NbNi9Ga2 (space group P4/mmm, No. 123)
functional: PET-OMat-S (machine-learned potential)
formation energy: -0.31 eV/atom

Zr3N2O3 (space group Cmc21)
functional: PBEsol
formation energy: -2.68 eV/atom

Ge2SbAsSe5 (space group P3m1, No. 156)
functional: rev-vdW-DF2
formation energy: -0.22 eV/atom

Hf2TiMoN4 (space group P4mm, No. 99)
functional: PET-OMAD-S (machine-learned potential)
formation energy: -1.52 eV/atom

MgZnO2 (space group P3m1, No. 156)
functional: PBE
formation energy: -2.02 eV/atom

CrVP2 (space group Imm2, No. 44)
functional: SCAN
remark: doubtful: it includes the strain energy of another functional's geometry
formation energy: -0.59 eV/atom

VSi4C4Sn (space group P3m1, No. 156)
functional: PET-OMat-S (machine-learned potential)
formation energy: 0.29 eV/atom

EuRu2GaAs (space group I4mm)
functional: MACE-MPA-0 (machine-learned potential)
formation energy: -0.56 eV/atom

CdMgTe2 (space group P3m1, No. 156)
functional: r2SCAN+D3(BJ)
remark: doubtful: it includes the strain energy of another functional's geometry
formation energy: -0.77 eV/atom

rutile-type tantalum dioxide
functional: PBE
formation energy: -2.59 eV/atom

Sn3SSe4Te (space group P3m1, No. 156)
functional: r2SCAN
remark: doubtful: it includes the strain energy of another functional's geometry
formation energy: -0.35 eV/atom

CoCdZn4O6 (space group R3, No. 146)
functional: LDA
formation energy: -1.44 eV/atom

Au2CuSn3 (space group C2/m, No. 12)
functional: PET-MAD-S 1.6 (machine-learned potential)
formation energy: -0.08 eV/atom

LuAl3O6 (space group R3, No. 146)
functional: WC
remark: doubtful: it includes the strain energy of another functional's geometry
formation energy: -3.22 eV/atom

ScNbGe4 (space group F222, No. 22)
functional: r2SCAN
remark: doubtful: it includes the strain energy of another functional's geometry
formation energy: -0.38 eV/atom

EuCd3Zn8 (space group I41/amd, No. 141)
functional: PBE+U
formation energy: -0.14 eV/atom

Hf2NbCN2 (space group Imm2, No. 44)
functional: PBEsol
remark: doubtful: it includes the strain energy of another functional's geometry
formation energy: -1.48 eV/atom

Ag2P2S3Te3 (space group Cm, No. 8)
functional: MACE-MPA-0 (machine-learned potential)
formation energy: -0.05 eV/atom

In6PAs5 (space group P3m1, No. 156)
functional: PBEsol
formation energy: -0.19 eV/atom

In2Ga2SeTe3 (space group Fmm2, No. 42)
functional: LDA
formation energy: -0.30 eV/atom

InAl2As2P (space group P3m1)
functional: TPSS
remark: doubtful: it includes the strain energy of another functional's geometry
formation energy: -0.39 eV/atom

In3Ga2P2As3 (space group R3m, No. 160)
functional: PBEsol
remark: doubtful: it includes the strain energy of another functional's geometry
formation energy: -0.21 eV/atom

CuIn2Al3O8 (space group Cm)
functional: LDA
remark: doubtful: it includes the strain energy of another functional's geometry
formation energy: -2.45 eV/atom

W2CoNi (space group P4/mmm)
functional: PBEsol
remark: not the ground state
formation energy: 0.22 eV/atom

W2MoReSe8 (space group Pm, No. 6)
functional: PBE+D3(BJ)
formation energy: -0.45 eV/atom

HAlO2 (space group Pnnm)
functional: MACE-MPA-0+D3(BJ) (machine-learned potential)
formation energy: -2.51 eV/atom
measured: HAlO2 (boehmite, Cmcm): formation enthalpy = -990.4 kJ/mol (298.15 K)

Ni8Ge3Si (space group P-6m2)
functional: MACE-MPA-0 (machine-learned potential)
formation energy: -0.33 eV/atom

Cu4As2Se (space group P-6m2)
functional: revTPSS
remark: doubtful: it includes the strain energy of another functional's geometry
formation energy: 0.33 eV/atom

NdIrAuSi3 (space group P-6m2)
functional: PBE
formation energy: -0.40 eV/atom

Al3BiAs2O12 (space group C2, No. 5)
functional: SevenNet-l3i5 (machine-learned potential)
formation energy: -1.81 eV/atom

MoFe (space group P4/mmm, No. 123)
functional: LDA
remark: doubtful: it includes the strain energy of another functional's geometry
formation energy: 0.17 eV/atom

HfMoS4 (space group P-6m2, No. 187)
functional: PBE+D3(BJ)
formation energy: -1.17 eV/atom